compound  symmetry  theory  result
C<sub>7</sub>H<sub>7</sub>Cl<sub>2</sub>CuNO  P-1, No. 2  r2SCAN+rVV10  electron effective mass along an axis tilted 4 degrees from [111] 12 m₀
CaGeO<sub>6</sub>Se  P-31c, No. 163  r2SCAN meta-GGA  electron eff. mass (ab plane) 0.57 m₀; electron effective mass along the c axis 0.90 m₀
BaSrMgSe3  Pnma  r2SCAN+rVV10  effective electron mass in the b direction 0.33 m₀; electron effective mass along [100] 0.57 m₀; electron effective mass along the c axis 0.75 m₀
C<sub>12</sub>H<sub>9</sub>GdN<sub>2</sub>O<sub>8</sub>  Cc, No. 9  r2SCAN+rVV10  electron effective mass along the c axis 2.7 m₀; effective electron mass in the b direction 3.1 m₀
Ga<sub>2</sub>O<sub>7</sub>V<sub>2</sub>  C2/c, No. 15  r2SCAN+U  m<sub>e</sub>* at 14° from c 3.4 m₀; effective mass of conduction electrons along a direction inclined 14° to the reciprocal lattice vector a* 6.1 m₀; effective electron mass in the b direction 7.8 m₀
Ca<sub>2</sub>CdO<sub>3</sub>  Immm, No. 71  r2SCAN meta-GGA  electron effective mass along [100] 0.36 m₀; electron effective mass along the c axis 0.36 m₀; effective electron mass in the b direction 0.40 m₀
Nd<sub>2</sub>PaRb<sub>2</sub>Se<sub>6</sub>  C2/m, No. 12  r2SCAN+rVV10  effective mass of conduction electrons along a direction inclined 8° to the reciprocal lattice vector a* 1.3 m₀; effective electron mass in the b direction 1.5 m₀; m<sub>e</sub>* at 8° from c 2.0 m₀
F<sub>16</sub>Mn<sub>7</sub>  R-3, No. 148  r2SCAN+U  electron eff. mass (ab plane) 19 m₀